According to r2SCAN+rVV10, the band of the O-H stretch of weakly hydrogen-bonded OH bonded to Si (2 modes per cell) at the reacting site before the step O-H* + HfCl4 → O-HfCl3* + HCl on SiO2(101) (α-cristobalite, 4.9 single silanols/nm²) (computational cell 1.6 nm² in area) (remark: such values missed their lab check in r2SCAN+rVV10; rough for a hydrogen-bonded group) has an anharmonic wavenumber ν̃_anh (Morse approximation) of 3499 cm-1.

At the r2SCAN+rVV10 level, the band of the N-H stretch of hydrogen-bonded NH bonded to two Si (the lower in wavenumber of 2 such; one mode per cell) at the reacting site after the step N-H* + SiH2I2 → N-SiH2I* + HI on β-Si3N4(0001) (NH2: 6.0 nm⁻², NH: 6.0 nm⁻²) (computational cell 1.5 nm² in area) (remark: such values missed their lab check in r2SCAN+rVV10; the product may have lower forms; rough for a hydrogen-bonded group) shows an anharmonic wavenumber ν̃_anh (Morse approximation) of 3017 cm-1.